Crystal, Symmetry, System, Method, Remark, Maximum local spin moment [μ_B]
Fe2P2O7 (iron(II) pyrophosphate), C2/m, "(010) surface, 11.9 Å thick film", HSE06, -, 3.553
MnCrAlO4, Imma, -, MVS, -, 4.452
MnFeGa, I4mm, "neutral Fe on the Mn site, supercell size: 27 atoms", PBEsol, doubtful, 1.241
CrTe2I, C2/m, -, r²SCAN+rVV10, -, 3.328
RuAgCuO4, Imma, -, HSE06, doubtful, 2.072
Ca3CrN3, Cmcm, -, r²SCAN+rVV10, "doubtful: differences from other cells or methods may come from unequal k-meshes, smearings or other settings", 0.778
Ca2LaRuO6, R-3, -, mBEEF, -, 2.109
tetragonal strontium molybdate(VI), -, "H-on-O substitution, 6.25% H doping", LDA, "doubtful: differences from other cells or methods may come from unequal k-meshes, smearings or other settings", 0.626